Calculated properties

We ran rev-vdW-DF2 on neutral antisite Hf on the Ti sublattice (Hf_{Ti}) (next to 4 S and 2 Se) in a sheet of Ti2Hf3S4Se6 (periodic cell with 30 atoms) and found that its calculated max. energy gap near EF is 0.389 eV and its calculated occupied-unoccupied gap is 0.389 eV.